(111) SrF$_{2}$, reaction Sr* + 2 F* + 2 CH4(g) → Sr vacancy + Sr(CH3)2(g) + 2 HF(g) at a top Sr atom (originally bonded to 7 F), cell area 1.29 nm² / r2SCAN+rVV10 (remark: this method missed its lab check on which materials etch) / overall reaction energy per atom removed 12.45 eV
gas-phase dissociation ZnMe(OH)⁻ → Zn(OH)⁻ + CH3 / ωB97M-V//ωB97X-D3(BJ) (remark: not checked against measurements; more diffuse functions might bind the anion more; the ion is at best metastable) / dissociation energy at 0 K 1.44 eV
N$_{2}$H$_{4}$ adsorbed on α-cristobalite SiO$_{2}$(101) with 4.9 × 10¹⁴ single silanols per cm², molecular adsorption, coverage 0.61 nm⁻² / HSE06-D3//r2SCAN+rVV10 (remark: the same calculation in r2SCAN+rVV10 missed its lab check) / adsorption energy (negative if bound) -0.91 eV
4H-SiC:B (P63mc, [B] = 3.0×10²¹ cm⁻³, 6.25% of C sites), ordered neutral k-site dopants, 4 Si neighbors, undoped-host lattice (r2SCAN), site sym. 3m, w/o SOC / TASK on r2SCAN geometries (remark: not checked against measurements; another form is close in energy, and other methods may prefer it; its carriers are neither clearly free nor bound) / magnetic moment per dopant 0.52 μB / magnetic moment on B 0.13 μB / magnetic moment on B's neighbors 0.08 μB
oxygen substituting for a single silicon atom 3.1 Å beneath the nickel-terminated (100) surface of delta-Ni$_{2}$Si, O relaxes to an off-site position, axes chosen so that b < a < c / rev-vdW-DF2 (remark: this method missed its lab check on pure metals; the clean slab may be magnetic) / substitution energy (O taken from gaseous H2O minus H2, Si returned to solid Si) 3.78 eV
reaction of [GeF(OH)$_{5}$]²⁻ with HF in water to give [GeF$_{2}$(OH)$_{4}$]²⁻ and H$_{2}$O / r2SCAN-D4/SMD//B3LYP-D4 with 12 explicit outer waters (remark: not checked against measurements, and ωB97M-V/SMD's mean absolute error on binding constants is 1.8 log units) / log10 of the equilibrium constant at 25 °C 4.7
gas-phase reaction Mg(hfac)2 → Mg(hfac) + hfac, hfac: hexafluoroacetylacetonato / a collision-limit estimate on r2SCAN-D4//PBE0-D3(BJ) (remark: not checked against measurements) / log10 of an upper bound on the high-pressure rate constant in s⁻¹ (200 °C) -38.1 / log10 of an upper bound on the high-pressure rate constant in s⁻¹ (300 °C) -27.6 / log10 of an upper bound on the high-pressure rate constant in s⁻¹ (400 °C) -20.2
(2×2) phase of fcc-site O on Ir(111) at 1/4 ML coverage, surface Ir atom (bonded to 9 Ir, and to S of the adsorbate; 1.1 Å below the adsorbate-free surface's top heavy atom) beside intact adsorbed EtSH, 0.98 nm⁻² coverage / r2SCAN on r2SCAN+rVV10 geometries / Bader charge of Ir (ground state) 0.00 e / Bader charge of Ir (with the core hole, counting its charge) -0.15 e
wurtzite GaN co-doped with Li (8.33% of cation sites) and P (8.33% of cation sites), fully relaxed, single Ga$_{40}$Li$_{4}$P$_{4}$N$_{48}$ SQS / HSE06 hybrid DFT (remark: not checked against measurements) / longitudinal sound speed along c at open circuit 7.48 km/s
amorphous phase of InGaZnO$_{4}$ (3 K/ps quench), Ga atom (bonded to 4 O; 3.44 Å from the defect) at interstitial H (charge +1; as a hydroxyl; nearest metals Ga at 2.3 Å, In at 2.5 Å, In at 2.8 Å, In at 3.1 Å and Zn at 3.2 Å) / HSE06 on r2SCAN geometries (remark: such values missed their lab check; a learned potential made the glass; the sign means little, as η is near 1) / quadrupole coupling C_Q of ⁷¹Ga -23.1 MHz
[Ti(OH)$_{4}$(H$_{2}$O)$_{2}$](aq) + C$_{7}$H$_{6}$O$_{3}$ ⇌ [Ti(C$_{7}$H$_{4}$O$_{3}$)(OH)$_{2}$(H$_{2}$O)$_{2}$](aq) + 2 H$_{2}$O, ligand, in any protonation state: salicylate / r2SCAN-D4/SMD//B3LYP-D4 with 12 explicit outer waters (remark: not checked against measurements, and ωB97M-V/SMD's mean absolute error on binding constants is 1.8 log units) / log10 of the equilibrium constant at 25 °C 9.0
amorphous Ga-Zn oxide (Ga:Zn = 2:1), O atom (bonded to 2 Ga and 2 Zn; 2.60 Å from the defect) at an O vacancy holding one H (charge +1; as H on metal; the missing O was bonded to 3 Ga; nearest metals Ga at 1.9 Å, Ga at 2.4 Å, Ga at 2.6 Å, Ga at 3.0 Å and Zn at 3.3 Å) / r2SCAN meta-GGA (remark: not checked against measurements; a learned potential made the glass; includes a lasting rearrangement of the glass; without the cell's charged background, about 0.2 eV higher per unit of positive charge; with the core hole its sign may differ) / initial-state O 1s binding-energy shift (relative to its element's mean in the defect-free film) -0.74 eV / initial-state O 1s binding-energy shift (relative to the same atom without the defect) -0.33 eV
solid Bi(OtBu)3, crystallizing as discrete molecules in P63, with Z = 6 for the primitive cell / r2SCAN+rVV10//rev-vdW-DF2 (remark: the same calculation in rev-vdW-DF2 missed its lab check on differences between like compounds) / static sublimation energy (no vibrations) 127.4 kJ/mol / sublimation enthalpy at 298 K 122.5 kJ/mol
clean Ru(0001), Hf atom (in C11H13Hf; bonded to H and 11 C, and to 2 Ru of the surface) of reacted HfCp2Me2 (split into C11H13Hf (on Ru) and CH3 (on Ru)), 0.99 nm⁻² coverage / r2SCAN ΔSCF on r2SCAN+rVV10 geometries (remark: its lab check passed, but had no case like this; its calibration, in a metal, may not carry over; other products may be lower; less sure for a transition metal in a compound) / core-level Hf 4f7/2 binding energy (from the Fermi level, calibrated to one measured line) 15.58 eV
H-passivated Si(111) slab, one H per top Si atom, with 5.2 H per square nanometre adsorbed on it, removal of one surface atom as SiH4(g), cell area 1.15 nm² / rev-vdW-DF2//r2SCAN+rVV10 (remark: not checked against measurements; a rebuilt layer, which a real surface needn't reach; an upper bound) / removal energy (at the easiest site found, with any ligands taken from the surface) 2.45 eV
elementary step *BO → *B + *O on the Co/Si-terminated (100) surface of CoSi / RPBE//rev-vdW-DF2 (remark: not checked against measurements) / reaction energy (each species adsorbed separately) 1.56 eV